H interstitial in a metal–insulator–metal stack of amorphous HfO2 with Ru(0001) electrodes, at interface 1, 1.1 Å away from the last atomic plane of the electrode, 10.5×10¹³ cm⁻² by LAK (remark: one site in one model; not checked against measurements) → formation energy at the electrode's Fermi level (against H2 molecules) -0.35 eV
InGaZnO4 in a low-density amorphous state at 5.24 g/cm³, O atom (bonded to 2 In, 1 Ga and 1 Zn; 2.61 Å from the defect) at interstitial H (charge -1; as H on metal; nearest metals In at 1.8 Å, Zn at 2.7 Å, Zn at 2.7 Å, Ga at 2.9 Å and Ga at 3.3 Å) by LAK on r2SCAN geometries (remark: such values missed their lab check; a learned potential made the glass; usually not the lowest form at this charge; the sign means little, as η is near 1) → quadrupole coupling C_Q of ¹⁷O 2.28 MHz
hydrolysis of the Si–C bond of SiF3-CH3 (a low-k organosilicate cluster model) in aqueous solution, pure water, 4 explicit water molecules added, via the associative pathway by ωB97M-V/SMD//B3LYP-D4 (remark: this method missed its lab check) → gas-phase electronic part of the Gibbs energy barrier at 25 °C 136.9 kJ/mol, continuum solvation part of the Gibbs energy barrier at 25 °C -40.9 kJ/mol, zero-point part of the Gibbs energy barrier at 25 °C 2.6 kJ/mol, thermal enthalpy part of the Gibbs energy barrier at 25 °C -3.9 kJ/mol, entropic (-TΔS) part of the Gibbs energy barrier at 25 °C 57.4 kJ/mol
LaNi2Si (space group No. 166), r2SCAN-relaxed structure by LAK → mean Fermi velocity 5.93 ×10⁵ m/s
initially unpassivated ruthenium (0001) surface with nitrogen adsorbed to an areal density of 4.0 atoms/nm², 0.76 nm² slab cell by r2SCAN+rVV10 (remark: from a provisional projection) → mean ICOHP of the intact back bonds to Ru before the modification (surface Ru bonded to 1 N of the added atoms) -1.57 eV, mean ICOHP of the intact back bonds to Ru after the modification (surface Ru bonded to 1 N of the added atoms) -1.43 eV
a shorted capacitor of tetragonal (P4mm) PbZr0.5Ti0.5O3 (001) between Al(001) electrodes, 17 cation planes thick, ending in (Zr,Ti)O2, ordered alloy, fcc Al strained to fit the film, abrupt single-domain model, at the interface that the polarization points toward by r2SCAN+rVV10 (remark: not checked against measurements) → areal density of contacts from the film's Ti to the electrode's Al 12.6 per nm², shortest length of contacts from the film's Ti to the electrode's Al 3.13 Å, mean length of contacts from the film's Ti to the electrode's Al 3.13 Å, areal density of contacts from the film's Zr to the electrode's Al 12.6 per nm², shortest length of contacts from the film's Zr to the electrode's Al 3.17 Å, mean length of contacts from the film's Zr to the electrode's Al 3.17 Å
gas-phase reaction [AlCl2(NH2)]2 → 2 AlCl2(NH2) by a collision-limit estimate on ωB97M-V//PBE0-D3(BJ) (remark: not checked against measurements) → log10 of an upper bound on the high-pressure rate constant in s⁻¹ (200 °C) -9.9, log10 of an upper bound on the high-pressure rate constant in s⁻¹ (300 °C) -4.5, log10 of an upper bound on the high-pressure rate constant in s⁻¹ (400 °C) -0.8
one Pt atom replacing one Si atom 2.5 Å under the Si-terminated (112) face of WSi2 in its tetragonal form by r2SCAN+rVV10 on rescaled rev-vdW-DF2 geometries (remark: the same calculation in rev-vdW-DF2 missed its lab check on pure metals; metastable, as a structure with a displaced host atom lies over 1 eV lower) → substitution energy (Pt taken from solid Pt, Si returned to solid Si) 1.60 eV, segregation energy (from the like site 4.4 Å deep, negative if this site is favored) -0.51 eV